r2SCAN predicts that PdPtBr₆ (space group No. 148) (remark: doubtful: a missing or small moment may come from starting with too little spin, or none) has a lowest optical phonon frequency at Γ (imaginary shown as negative) of 58.47 1/cm.